With r²SCAN+rVV10, we obtain for Sr4SiBi4 in P-43n, #218 (temperature: 300) a lattice thermal conductivity in its best direction at 300 K by the Boltzmann equation in r2SCAN of 1.11 W/(m K), a mean lattice thermal conductivity with one isotope of each element at 300 K by the Boltzmann equation in r2SCAN of 1.11 W/(m K), a share of the heat-carrying phonons' scattering that is by four-phonon collisions at 300 K by the Boltzmann equation in r2SCAN of 4.4 %, a free path beyond which half of the heat is carried at 300 K by the Boltzmann equation in r2SCAN of 32.7 nm, a lattice thermal conductivity along a at 300 K by the Boltzmann equation in r2SCAN of 1.11 W/(m K) and a lattice thermal conductivity along b at 300 K by the Boltzmann equation in r2SCAN of 1.11 W/(m K).